Calculated properties

With r2SCAN, we obtain for an O atom (bonded to 1 In and 3 Zn; 3.73 Å from the defect) at an O vacancy (charge +2; the missing O was bonded to 4 Zn; nearest metals Zn at 1.9 Å, Zn at 2.1 Å, Zn at 2.4 Å, Zn at 2.9 Å and Zn at 2.9 Å) in amorphous In-Zn-O with In:Zn = 1:3 (remark: such values missed their lab check; a learned potential made the glass; the sign means little, as η is near 1) a ¹⁷O C_Q of 2.56 MHz and an electric field gradient asymmetry parameter of 0.90.
Calculations on the aqueous cleavage of the Si-O bond of Si(OH)3-OB(OH)2 (a cluster model of borosilicate glass) by H3PO4 with H3O⁺ (3 further explicit waters, etchant at 1 mol/L, its parts already together, associative path) with ωB97M-V/SMD//B3LYP-D4 (remark: this method missed its lab check) yield an E_elec(PC) rel. to isolated reactants of -57.8 kJ/mol.
Calculations on an In atom (bonded to 6 O; 2.47 Å from the defect) at an O vacancy with one H 6.8 Å away (charge +1; as H on metal; the missing O was bonded to 2 In, 1 Ga and 1 Zn; the metals nearest to the vacant site are Zn at 1.9 Å, In at 1.9 Å, Ga at 2.3 Å, In at 2.5 Å and In at 3.4 Å) in a-In–Ga–Zn–O with cation ratio In:Ga:Zn = 3:2:1 with LAK on r2SCAN geometries (remark: such values missed their lab check, which had only other elements; a learned potential made the glass; includes a lasting rearrangement of the glass) yield a ¹¹⁵In nuclear quadrupole coupling constant (C_Q) of 186 MHz.
With r2SCAN, we obtain for osmium interstitial migration in tetragonal Ta4N5 (I4/m, No. 87) a QTAIM (Bader) net atomic charge of Os at the saddle point of 0.11 e, a transition-state osmium magnetic moment of 0 μB, a transition-state relaxation volume of 18.7 Å³ and a d_min(Os-N) at the TS of 1.91 Å.
Calculations on a surface Zn atom (bonded to 2 F and O, and to Cl of the adsorbate; 1.2 Å below the adsorbate-free surface's top heavy atom) beside reacted ZrCl4 (split into Cl3F2Zr (with F2 from the slab, on O and Zn) and Cl (on Zn)) on fluorinated wurtzite ZnO(10-10), with 11.9 F per nm² (coverage 0.75 per nm²) with HSE06 ΔSCF on r2SCAN+rVV10 geometries (remark: its lab check passed, but had no case like this; the surface is metastable, as it has a lower form; its calibration, in a metal, may not carry over; other products may be lower) yield a Zn 2p3/2 binding energy (referenced to the vacuum level of the adsorbate-free surface, calibrated to one measured line) of 1028.93 eV.
Calculations on a defect pair of nitrogen substituting for oxygen and antisite silicon on the hafnium sublattice (N_O–Si_Hf) in tetragonal HfSiO4 (I41/amd, No. 141) (charge -2, spin 1/2, about C1 symmetry, nucleus: N with 2 Si at 1.65 to 1.68 Å and 1 Hf at 2.15 Å, part of the defect, 1.68 Å from the atom with the most spin) with r2SCAN on HSE06 geometries (remark: in a test radical the isotropic part was over 25% off the all-electron value) yield a ¹⁴N Fermi contact hyperfine constant of 24.3 MHz and a dipolar hyperfine coupling T of ¹⁴N (A∥ = A_iso + 2T) of 3.46 MHz.
Calculations on cubic Mo3Al (Pm-3n, No. 223) (Cr3Si-type, uniaxial tension along [111], other stress components relaxed) with r2SCAN yield a frequency of the softest non-translational phonon mode in a small supercell under 20% tensile strain (negative values denote imaginary modes) of 0.98 THz.
Calculations on Pd solute at the Σ7(321)[-111] STGB of fcc Cu (one segregated atom for every 0.96 nm² of boundary) with RPBE (remark: the same calculation in r2SCAN missed its lab check) yield a solute segregation energy to the lowest-energy site from a substitutional site in bulk Cu (negative if bound) of -0.23 eV.
Calculations on the gas-phase reaction Mo(thd)3 + NH3 → Mo(NH2)(thd)2 + Hthd (thd: 2,2,6,6-tetramethyl-3,5-heptanedionato) with r2SCAN-D4//ωB97M-V (remark: not checked against measurements; the saddle lies below the separated products; a lower saddle may have been missed; the barrier from the reactants' complex may be much higher) yield an apparent enthalpy barrier of the single step at 298 K, relative to infinitely separated reactants of 154.7 kJ/mol.
Calculations on Rh(CH2CHCH2)(CO)2* → Rh(CH2CHCH)(CO)2* + H* on Al/Rh-terminated RhAl(110) with 7.9 H/nm² preadsorbed (A = 1.01 nm²) with optB88-vdW//rev-vdW-DF2 (remark: the same calculation in rev-vdW-DF2 missed its lab check on clean surfaces' barriers) yield an activation energy from the adsorbed reactant of 1.82 eV, an ETS relative to the gas-phase reactant of -0.42 eV and a change in transition-state energy from the clean surface, with both energies relative to the gas of 1.29 eV.
With r2SCAN, we obtain for germanium substituting for lanthanum (Ge_La) in A-La2O3 (N↑ − N↓ equivalent to 1 μB at q = -2 and 0 μB at q = -3) (remark: one charge is never the lowest (negative U); it has rearranged away from the named sites; such values missed their lab check) a lattice relaxation energy in charge state -2, starting from the relaxed structure of charge state -3 of 0.84 eV, a SHR in charge state -2, from the geometry of charge state -3 of 34, an accepting-mode phonon energy ħΩ for charge state -2, along the -2/-3 configuration coordinate of 18 meV, a lattice relaxation energy in charge state -3, starting from the relaxed structure of charge state -2 of 0.88 eV, a SHR in charge state -3, from the geometry of charge state -2 of 33 and an accepting-mode phonon energy ħΩ for charge state -3, along the -2/-3 configuration coordinate of 20 meV.
Calculations on silicon substituting for indium (Si_In) in cubic InP (F-43m, No. 216) (charge +1, Td symmetry, atom: the defect's Si, with 4 P as neighbours) with r2SCAN (remark: further local modes may be missing) yield an Einstein frequency along the stiffest axis (all other atoms fixed) of 341 cm⁻¹, an Einstein-oscillator wavenumber ν̃_E for one atom vibrating along its second-stiffest axis in an otherwise rigid lattice of 340 cm⁻¹ and a lowest principal Einstein frequency of the atom with the rest of the lattice held fixed of 340 cm⁻¹.
Calculations on the reactant complex of the gas-phase protolysis NiCp2 + PH3 → Ni(PH2)Cp + CpH (spin triplet) with ωB97M-V//ωB97X-D3(BJ) (remark: not checked against measurements) yield a relative enthalpy ΔH at 298 K (isolated reactants taken as zero) of -5.0 kJ/mol.
Calculations on interfacial diffusion of Ru at the Cu(111)/β-Si3N4(0001) coincidence interface (commensurate 9:1 interface supercell, rotated 0°, Si3N4 strained -0.3%/-0.3%) with r2SCAN (remark: this method missed its lab check; an idealized interface) yield a Ru_Cu–V_Cu pair migration barrier along [-101] of 1.68 eV and a Ru_Cu–V_Cu pair migration barrier along [1-21] of 1.68 eV.
Calculations on the reaction HI* → H* + I* on Ru(0001) precovered with 1.3 hfac per nm² (1.59 nm² cell, hfac: hexafluoroacetylacetonate) with rev-vdW-DF2 (remark: this method missed its lab check on clean surfaces' barriers; the saddle is mainly another motion than the bond's breaking) yield an activation energy from the adsorbed reactant of 0.07 eV and a reverse activation energy relative to the separately adsorbed products of 2.25 eV.
With HSE06, we obtain for tin substituting for niobium (Sn_Nb) in zeta-Nb2O5 a Sn off-site displacement, q = +1 of 0.17 Å.
With PBEsol ΔSCF on r2SCAN geometries, we obtain for Y on Hf's site next to a vacancy of O in monoclinic HfO2 (P21/c) (charge -1, on the O site with 3 Hf at 2.04 to 2.14 Å, atom: Hf with 6 O at 2.05 to 2.36 Å, 2.0 Å from the defect) (remark: such values missed their lab check, which had only other elements; the frozen core may make Hf's shifts 10 to 20% too large) a Hf 4f core-level shift (CLS) referenced to the ideal bulk crystal of -0.61 eV.
With RPBE on rescaled r2SCAN geometries, we obtain for an unsupported 1.18-nm-thick nanosheet with (111) faces, made of cubic Mo (Im-3m, No. 229) (thickness: 13 atomic layers, adsorbate: F (ordered, top side only), coverage: 5.8 atoms/nm²) (remark: not checked against measurements) an energy of adsorption per fluorine atom from 1/2 F2, negative when bound, neglecting zero-point vibrations of -3.95 eV.
With HSE06, we obtain for bromine substituting for oxygen (Br_O) in monoclinic Ga2O3 (charge +2, spin 1/2, on the O site with 3 Ga at a mean 1.91 Å, about C1 symmetry, nucleus: Ga with 6 O at 1.90 to 2.08 Å, 2.08 Å from the atom with the most spin) (remark: this charge is never the stable one; the isotropic part lacks core polarization) a smallest-magnitude principal value of the ⁶⁹Ga hyperfine tensor of -31.2 MHz, a ⁶⁹Ga principal hyperfine coupling constant (second largest in magnitude) of -31.8 MHz and a gallium-69 hyperfine parameter along the principal axis of strongest coupling of -33.5 MHz.
Calculations on H interstitial in amorphous In-Ti-O (In:Ti = 5:1) (structure 2, 155 atoms per cell, EF = EC, μ = ½E(H2)) with DD-PBE0 (remark: a learned potential made the glass; the activation energy is too high, to judge by measurements on In-Ga-Zn oxides) yield a formation energy of the most stable site plus percolation barrier for migration, charge +1 of 0.53 eV.
With r2SCAN, we obtain for O migration by the interstitial mechanism in ZrB2 (P6/mmm) (at the highest saddle for diffusion in three dimensions, O next to 2 B and 3 Zr) a lower local-mode energy ħω_⊥ of oxygen transverse to the path (frozen host) of 90 meV and a ħω of O (stiffer of two modes perpendicular to the path, fixed host) of 90 meV.
With RPBE//rev-vdW-DF2, we obtain for Hf(NH3)I2(ad) → Hf(NH2)(HI)I(ad) on HfN(100) (Hf/N-terminated) (remark: only an estimate, as no saddle converged) an activation energy from the adsorbed reactant of 1.51 eV.
Calculations on the homogeneous gas-phase protolytic reaction between BBr3 and CH3C(O)OH producing BBr2OC(CH3)(O) and HBr with transition-state theory with Eckart tunneling on ωB97M-V//ωB97X-D3(BJ) (remark: this method missed its lab check on rates; overstated, as the saddle lies below the reactants) yield a log10 of the high-pressure-limit rate constant (cm³ molecule⁻¹ s⁻¹) at 100 °C of -11.7, a log10 of the high-pressure-limit rate constant (cm³ molecule⁻¹ s⁻¹) at 200 °C of -12.4, a log10 of the high-pressure-limit rate constant (cm³ molecule⁻¹ s⁻¹) at 300 °C of -12.8 and a log10 of the high-pressure-limit rate constant (cm³ molecule⁻¹ s⁻¹) at 400 °C of -13.0.
With DD-r2SCAN, we obtain for nitrogen substituting for oxygen (N_O) in HfZrO4 (Pc, No. 7) (O site, CN = 2 Hf + 1 Zr, ⟨d⟩ = 2.11 Å, M = 1 μB (q = +2) and 0 μB (q = +1), metastable geometry for q = +1) (remark: the host also self-traps holes; such values missed their lab check) a vertical photoluminescence energy for hole capture at charge +1 of 1.27 eV and a vertical photoionization energy for hole emission from charge state +2 of 3.82 eV.